Q: What does PBE give for Ca2ZrTiO6 in Pmm2 (remark: doubtful)?
A: The conduction-band effective mass is 1.03 m_e.

Q: What does SevenNet-0 (machine-learned potential) give for BaHfNi4Al6 in No. 191?
A: The ΔEf is -0.42 eV/atom.

Task: estimate the PET-OMat-S (machine-learned potential) result for MoCo3GeSi3 in No. 146.
Answer: lowest zone-center optical phonon frequency (negative if imaginary) 115.6 1/cm

Task: estimate the SCAN result for TiMo2NiGe8 in No. 6 (remark: doubtful: it includes the strain energy of another functional's geometry).
Answer: ΔEf -0.16 eV/atom

Task: estimate the PBEsol result for CaPbHf2O6 in P4/mmm.
Answer: ΔEf -2.99 eV/atom

Task: estimate the HSE06 result for VTiNbO6 in No. 8.
Answer: net magnetization 0.22 μB per atom

Q: What does PBEsol give for TlSbHf2O6 in No. 38?
A: The computed energy band gap is 2.59 eV.

Q: What does GFN1-xTB (tight binding) give for TiO2-II ((001) biaxial strain, ε = -1%)?
A: The elastic strain energy is 1.412 meV per atom and the mean in-plane stress σ∥ (positive = tensile) is -2.497 GPa.

Q: What does PBEsol give for LuScAl2O6 in No. 123?
A: The harmonic mean of the directional hole effective masses is 0.674 m_e.

Q: What does HSE06@PBE give for a sheet of H2CdO2?
A: The ionization potential is 5.69 eV.

Q: What does CHGNet 0.3.0 (machine-learned potential) give for MnP-type NiSi (uniaxial strain ∥ [001]: -1.2%)?
A: The lowest zone-center optical phonon frequency (negative if imaginary) is 81.85 1/cm.

Q: What does PBE give for HfTiNbN3 in P3m1?
A: The mean density of states in a window of roughly ±0.2 eV centred on EF is 0.391 states/eV per atom.

Q: What does PBEsol give for TaNb5AsP5 in No. 8 ((010) biaxial strain, ε = +2.25%)?
A: The elastic strain energy is 15.39 meV per atom and the mean in-plane stress σ∥ (positive = tensile) is 6.846 GPa.

Q: What does PBEsol+U give for AgCrSSe in No. 160 (at 6 GPa)?
A: The net magnetization is 0.75 μB per atom.

Task: estimate the PBEsol result for ordered Zn0.5Mg0.5GaGe in No. 156.
Answer: atomic volume 18.6 Å3/atom

Task: estimate the PBEsol result for an ultrathin sheet of ordered Hf0.5Ti0.5SeTe (in-plane strain: -1%, biaxial) (remark: doubtful).
Answer: workfunction 4.95 eV